First-principles data

CoNi2AgAl4 (P4/mmm), neutral Co vacancy defect, cell size N_atoms = 32 by GGA-PBEsol (remark: doubtful) → net spin moment of the cell 0.000 μB
lithium sulfate (Cmcm), neutral Li vacancy defect (4-fold site), cell size N_atoms = 42 by r2SCAN+rVV10 (remark: doubtful: the moment doesn't fit the electron count, so bands are partly filled on this k-mesh) → net spin moment of the cell 0.769 μB, largest spin moment on one atom 0.058 μB
wolframite-type magnesium molybdate, Bi replacing Mo, 1 out of 4 by GGA-PBEsol → net spin moment of the cell 1 μB, largest spin moment on one atom 0.208 μB
VMo2TaS8 (P3m1), neutral Ta-on-Mo antisite (site 2 of 2), cell size N_atoms = 36 by HSE03 (remark: doubtful) → net spin moment of the cell 5.133 μB